With r²SCAN, we obtain for SrRh2Zn2 (I4/mmm) a Drude plasma energy ħΩ_p of 3.85 eV, a Fermi-surface rms average of vF of 4.43 ×10⁵ m/s, a figure of merit ρ0λ of 17.0 ×10⁻¹⁶ Ω m², a smallest principal plasma frequency of 3.40 eV, a highest plasma frequency ωp in any direction of 4.06 eV and a product of resistivity and electron mean free path along the most favourable axis of 15.8 ×10⁻¹⁶ Ω m².
Calculations on Sc2PdAg (P4/mmm) with r²SCAN yield a volume-normalised absorption cross-section of a small spherical particle in water over 400–700 nm of 29 μm²/μm³ and a volume-normalised absorption cross-section of a small spherical particle in water over 700–1350 nm of 8.6 μm²/μm³.
With r²SCAN, we obtain for La4Ni3Pd (Pmm2) an average volume per atom of 23.4 A^3/atom.
With r²SCAN, we obtain for ScNiAl4 (Pmma) an average volume per atom of 16.0 A^3/atom.
Calculations on 1212-type TlSr2CaCu2O7 with r²SCAN yield an electric field gradient Vzz at Ca of -2.33 ×10²¹ V/m², a ηQ(Ca) of 0.00, a Ca NQCC (absolute value) of 2.29 MHz, a frequency of the uppermost Ca NQR line of 0.492 MHz, an electric field gradient Vzz at Cu of -9.33 ×10²¹ V/m² and a ηQ(Cu) of 0.00.
Calculations on Ca2Pd5Zn12 (R-3m) with r²SCAN yield a L* (CIELAB colour) of 88, a redness (a*) of 0.00, a b* coordinate in CIELAB colour space of 8 and a C*ab of 8.
Calculations on Mg3NbRh4 (Pmmm) with r²SCAN yield an unscreened Drude ħω_p of 3.77 eV, a minimum unscreened ħω_p over polarizations of 3.25 eV, an energy of the lowest-lying plasmon of 14.61 eV, an absorptance averaged over the solar spectrum in the opaque limit of 42 %, a T_vis of a 10 nm film of 19 % and a hyperbolic bandwidth of 0.00 eV.
Calculations on yttrium dialuminide (P63/mmc) with r²SCAN yield an Y 4d electron count per atom (filled states) of 2.2, a normalized first moment of the occupied Y 4d projected density of states about EF of -1.80 eV, an Al 3p electron count per atom (filled states) of 2.2 and a normalized first moment of the occupied Al 3p projected density of states about EF of -3.05 eV.
Calculations on ScPd12Bi3 (P4/mmm) with r²SCAN yield a Drude plasma energy ħΩ_p of 2.93 eV, a Fermi-surface rms average of vF of 3.13 ×10⁵ m/s, a figure of merit ρ0λ of 20.8 ×10⁻¹⁶ Ω m², a smallest principal plasma frequency of 1.72 eV, a highest plasma frequency ωp in any direction of 3.38 eV and a product of resistivity and electron mean free path along the most favourable axis of 16.1 ×10⁻¹⁶ Ω m².
Calculations on Sr2ZnMoO6 (P21/c) with r²SCAN yield a 11 component of the elastic stiffness tensor in Voigt notation of 242 GPa, a 12 component of the elastic stiffness tensor in Voigt notation of 94.0 GPa, a 13 component of the elastic stiffness tensor in Voigt notation of 129 GPa, a 22 component of the elastic stiffness tensor in Voigt notation of 232 GPa, a 23 component of the elastic stiffness tensor in Voigt notation of 106 GPa and a 33 component of the elastic stiffness tensor in Voigt notation of 211 GPa.
With r²SCAN, we obtain for BiNb4Se8 (Imm2) a 6s-projected local density of states at the Fermi level per eV per bismuth atom of 0.11, a 6p-projected local density of states at the Fermi level per eV per bismuth atom of 0.21, a 4d-projected local density of states at the Fermi level per eV per niobium atom of 0.81 and a 4p-projected local density of states at the Fermi level per eV per selenium atom of 0.14.
Calculations on Cs8Fe2O7 (P21/c) with r2SCAN+U yield a ΔHf of -1.52 eV/atom.
With r2SCAN+rVV10, we obtain for La4P3F (Cmmm) a ΔHf of -2.09 eV/atom.
With r²SCAN, we obtain for Ca2Pt4GeSi3 (P-4m2) a volume-normalised absorption cross-section of a small spherical particle in water over 400–700 nm of 29 μm²/μm³ and a volume-normalised absorption cross-section of a small spherical particle in water over 700–1350 nm of 4.5 μm²/μm³.
Calculations on ErPdAl (Pnma) with r²SCAN yield a 44 component of the elastic stiffness tensor in Voigt notation of 66.1 GPa, a 55 component of the elastic stiffness tensor in Voigt notation of 21.7 GPa and a 66 component of the elastic stiffness tensor in Voigt notation of 34.1 GPa.
Calculations on BaCuGe2 (Cmcm) with r²SCAN (remark: metallic, and in good metals electrons carry most of the heat) yield a ratio of bulk modulus to shear modulus of 1.71, a vl of 4.11 km/s, a shear sound velocity of 2.36 km/s, an average speed of sound of 2.62 km/s, a Debye temperature of 275 K and a minimum lattice thermal conductivity of 0.61 W m⁻¹ K⁻¹.
With r²SCAN, we obtain for ScMgIr4Ga2 (P4/mmm) an imaginary part of the interband dielectric function at 3 eV of 10 and an imaginary part of the interband dielectric function at 5 eV of 11.
With r²SCAN, we obtain for EuPtCd (Pnma) a spontaneous magnetization of 1.18 T and a P(EF) of 44 %.
Calculations on Zr3Ag2Ga4 (C2/m) with r²SCAN yield a reflectance (λ = 450 nm) of 45 %, a reflectance (λ = 550 nm) of 48 %, a reflectance (λ = 633 nm) of 51 % and a reflectance (λ = 650 nm) of 52 %.
With r²SCAN, we obtain for Li5Zn2Al2 (P-3m1) a Drude plasma energy ħΩ_p of 5.99 eV, a Fermi-surface rms average of vF of 8.82 ×10⁵ m/s, a figure of merit ρ0λ of 12.8 ×10⁻¹⁶ Ω m², a smallest principal plasma frequency of 5.22 eV, a highest plasma frequency ωp in any direction of 6.34 eV and a product of resistivity and electron mean free path along the most favourable axis of 11.4 ×10⁻¹⁶ Ω m².
With r2SCAN+rVV10, we obtain for Sr2SeBr2 (R-3m) a me* in the ab plane of 0.52 m_0 and a me*[001] of 2.7 m_0.
With r²SCAN, we obtain for LaIrCu (Imma) a DOS(EF) (with SOC) of 0.43 per eV per atom and a cohesive energy with SOC of 5.20 eV/atom.
Calculations on Sr2AuGaN (P21/m) with HSE yield a computed Eg of 0.00 eV.
With r2SCAN+rVV10 shifted to the HSE06 gap, we obtain for K2PdSb2 (Cmcm) a refractive index na at 589 nm of 3.11, a refractive index along the b axis at 589 nm of 4.08 and a refractive index for 589 nm light polarised parallel to the c-axis of 4.61.